First-principles data

Hf3Cu (P4/mmm) was studied in DFT (LDA), where its lowest optical phonon at the zone centre (negative if imaginary) equals 80.39 cm⁻¹.
InGa2Al3Sb6 (P3m1) (+2% biaxial strain in the (11-20) plane, other dimensions held) was studied in DFT-r2SCAN, where its energy relative to the unstrained cell equals 9.317 meV/atom and its mean in-plane stress, positive in tension equals 2.364 GPa.
Within CAM-B3LYP, AgCuAl2Te4 (I-4) is found to have a calculated smallest direct gap of 4.547 eV.
NbRuC (P3m1) was studied in PET-MAD-S 1.6 (machine-learned potential), where its energy of formation equals -0.14 eV per atom.